Computed values

Task: estimate the HSE06 on r2SCAN geometries result for BeO in P63mc (wurtzite structure, in tension along [10-10], other stresses relaxed) (remark: on a coarse k-mesh that may miss the band edges).
Answer: band gap at the r2SCAN maximum stress 8.11 eV

Q: What does r2SCAN+rVV10 give for decohesion between adjacent (010) planes in P (elemental phosphorus) in Cmce (orthorhombic black-P structure with a < c < b, separation of the cut planes 3.22 Å) (remark: on a k-mesh that may miss the band edges)?
A: The calculated energy gap Eg with the separation across the cleavage plane rigidly increased by 1.05 Å is 0.09 eV, the calculated energy gap Eg with the separation across the cleavage plane rigidly increased by 1.4 Å is 0.13 eV, the calculated energy gap Eg with the separation across the cleavage plane rigidly increased by 1.9 Å is 0.18 eV, the calculated energy gap Eg with the separation across the cleavage plane rigidly increased by 2.6 Å is 0.23 eV and the calculated energy gap Eg with the separation across the cleavage plane rigidly increased by 3.6 Å is 0.34 eV.

Task: estimate the PBEsol + non-self-consistent spin-orbit coupling on rescaled r2SCAN geometries result for an isolated [0001] nanowire with a diameter of 0.62 nm, made of Pt2Al3 in P-3m1 (modeled as a periodic Al6Pt4 cell of 10 atoms).
Answer: calculated Eg 0.17 eV

Task: estimate the HSE06 on r2SCAN geometries result for BAs in F-43m (in uniaxial strain normal to (110), lateral lattice held) (remark: on a coarse k-mesh that may miss the band edges).
Answer: band gap at the r2SCAN maximum stress 0.27 eV

Q: What does HSE06 on r2SCAN geometries give for Si3N4 (trisilicon tetranitride) in P31c (α-Si3N4 prototype, [0001] tension, other five stress components relaxed) (remark: on a coarse k-mesh that may miss the band edges)?
A: The band gap at the r2SCAN maximum stress is 3.21 eV.

Task: estimate the r²SCAN result for cleavage fracture on a (100) plane decorated with Si_Ge substitutional defects in Ge (germanium) in Fd-3m (Si areal density 1.55 nm⁻², i.e. 1 per 4 in-plane primitive cells, uncharged cell, interlayer spacing 1.42 Å at the cut) (remark: on a k-mesh that may miss the band edges).
Answer: calculated energy gap Eg with the separation across the cleavage plane rigidly increased by 0.25 Å 0.06 eV, calculated energy gap Eg with the separation across the cleavage plane rigidly increased by 0.45 Å 0.00 eV, calculated energy gap Eg with the separation across the cleavage plane rigidly increased by 0.56 Å 0.00 eV, calculated energy gap Eg with the separation across the cleavage plane rigidly increased by 0.65 Å 0.00 eV, calculated energy gap Eg with the separation across the cleavage plane rigidly increased by 0.9 Å 0.00 eV and calculated energy gap Eg with the separation across the cleavage plane rigidly increased by 1.4 Å 0.00 eV

Q: What does r²SCAN give for SiO2 in P42/mnm (rutile-type structure, in tension along [001], other stresses relaxed) (remark: on a k-mesh that may miss the band edges)?
A: The calculated band gap at 12.5% tensile strain is 4.93 eV and the calculated band gap at 15% tensile strain is 4.68 eV.

Task: estimate the r²SCAN result for cleavage on the (010) plane of HfO2 in Pca21 (polar orthorhombic structure, axes b < c < a, cut between atomic planes 0.71 Å apart, with O outermost on both sides) (remark: on a k-mesh that may miss the band edges).
Answer: calculated energy gap Eg with the separation across the cleavage plane rigidly increased by 1.4 Å 3.64 eV, calculated energy gap Eg with the separation across the cleavage plane rigidly increased by 1.9 Å 3.38 eV, calculated energy gap Eg with the separation across the cleavage plane rigidly increased by 2.6 Å 3.17 eV and calculated energy gap Eg with the separation across the cleavage plane rigidly increased by 3.6 Å 3.14 eV